Ni3PtAu2Cu9 in Cm
functional: HSE06
net moment: 0.19 μB per atom

trigonal Ta3MoN2 (tantalum molybdenum nitride) in P3m1, no. 156
functional: PBEsol
density of states within about 0.4 eV of the Fermi level: 0.503 states/eV per atom